DFT results

With DFT-PBEsol, we obtain for ordered Si₀.₅Ge₀.₅ (P3m1, #156) (+3% (112̄0) biaxial strain, out-of-plane dimension fixed) a mean nearest-neighbour distance of 2.430 Å, a minimum first-shell coordination distance d_min of Si of 2.398 Å and a maximum first-shell Si–neighbour separation r_max of 2.469 Å.
Calculations on TaWS3Se (P3m1) with DFT (LDA) yield a D(E) averaged from about 0.2 eV below to about 0.2 eV above EF of 0.437 states/eV per atom.
With PET-MAD-S 1.6 (machine-learned potential), we obtain for Pt2CuHg (Fm-3m) an atomic volume of 16 A^3/atom.
Calculations on TiMoS₄ (P6̄m2, #187) (at a pressure of 4 GPa) with r2SCAN+rVV10 yield a density of states at the Fermi level of 0.246 states/eV per atom.
Calculations on PtS₂ (P3̄m1, #164) with vdW-DF-cx yield a bulk modulus K of 65 GPa.
Calculations on CoNiAl2 (P4/mmm) with DFT (LDA) yield a D(E) averaged from about 0.2 eV below to about 0.2 eV above EF of 0.649 states/eV per atom, a ⟨vF⟩ of 3.557 10⁵ m/s, a spin polarisation in the vicinity of the Fermi level of 5.43 % and a maximum site-projected spin moment of 0.219 μB.
Calculations on ordered Ge₀.₅Si₀.₅O₂ (P2₁/c, #14) (uniaxially strained by +0.5% along [010]) with DFT-PBEsol yield an electron band mass of 0.36 m_0.
Calculations on CdHgZnTe₃ (P3m1, #156) with DFT (r2SCAN) yield a hole effective mass (harmonic mean over directions) of 0.152 m_0.
With DFT-PBEsol, we obtain for InGaAlSb₃ (P1, #1) (Imm2-ordered) a calculated VBM–CBM gap of 0.2 eV.
Calculations on BaZnF₄ (Cmc2₁, #36) (uniaxially strained by +0.5% along [100]) with DFT-PBEsol (remark: without LO-TO splitting) yield a maximum zone-center phonon frequency (no LO-TO splitting) of 468 cm^-1.
With DFT-PBEsol, we obtain for Li2VNbO6 (R-3) (remark: doubtful) a hole effective mass (harmonic mean over directions) of 0.835 m_0.
Calculations on NiCrO₄ (Cmcm, #63) (uniaxially strained by -1% along [100]) with DFT-PBE yield a maximum site-projected spin moment of 1.483 μB.
With DFT-PBEsol, we obtain for PbSrZr2O6 (P4/mmm) (remark: doubtful: it includes the strain energy of another functional's geometry) a ΔE relative to Amm2 of 23.87 meV atom⁻¹.
Calculations on Hf₅TaCN₅ (P3m1, #156) (at a pressure of 8 GPa) with DFT (r2SCAN) yield an atomic volume of 11 A^3/atom.
Calculations on ordered Cd₀.₅Mg₀.₃₇₅Zn₀.₁₂₅Te (I4̄m2, #119) (at a pressure of 1 GPa) with DFT-PBE yield a hole effective mass (harmonic mean over directions) of 0.253 m_0.
Calculations on ordered Sn₀.₂₅Si₀.₇₅O₂ (Immm, #71) with DFT-PBEsol (remark: without LO-TO splitting) yield a maximum zone-center phonon frequency (no LO-TO splitting) of 912 cm^-1.